formula	space group	system	method	remark	result
Al3Ir	#194	freestanding [2-1-10]-oriented nanowire, 0.95 nm in diameter,, 20-atom Al15Ir5 repeat unit	PBEsol on rescaled r2SCAN geometries	this method missed its lab check on elements' work functions	work function 4.40 eV
S adsorbed on clean Nb(110), coverage 3.3 nm⁻²	-	A = 0.92 nm² per surface cell	RPBE//r2SCAN+rVV10	r2SCAN+rVV10 missed its lab check on level shifts	work function 4.71 eV; change in work function from the unmodified surface 0.33 eV
TiSi2	#70	suspended (010)-oriented film, 1.24 nm in thickness,, a < b < c, 18 atomic layers thick, both surfaces Si-terminated and cut 0.72 Å above the next Ti layer, ordered Cl adlayer of 4.9 atoms/nm² on the top surface	RPBE on rescaled r2SCAN geometries	this method missed its lab check on elements' work functions	work function (mean of the top and bottom faces) 4.65 eV
Au	#225	suspended (111)-oriented film, 5 nm in thickness,, 21-layer slab	r2SCAN	this method missed its lab check on elements' work functions	work function 5.16 eV
an adlayer of atomic Ni on Ni/Si-terminated NiSi(010) (axes b < a < c)	-	1.16 nm² cell	rev-vdW-DF2	the surface itself rearranges; at best metastable in rev-vdW-DF2; may be far too high, as forms that rebuild the surface were set aside	work function (23.4 per nm²) 5.20 eV; mean Bader charge per adsorbate (23.4 per nm²) -0.16 e
ScAl	Pm-3m	free-standing 3.02 nm thick (111) film, 31 atomic layers, both faces Al-terminated	PBEsol on rescaled r2SCAN geometries	this method missed its lab check on elements' work functions	work function 4.54 eV
NbAs	I41md	free-standing 0.69 nm thick (100) film, 4 atomic layers, with 2.4 O atoms/nm² adsorbed in an ordered layer on the top face	r2SCAN	this method missed its lab check on elements' work functions	work function (mean of the top and bottom faces) 4.67 eV
Pd2Al3	#164	freestanding [10-10]-oriented nanowire, 0.74 nm in diameter,, 20-atom Al12Pd8 repeat unit	r2SCAN	this method missed its lab check on elements' work functions; partly reconstructed from the ideal cut; a lower structure may have been missed	work function 4.37 eV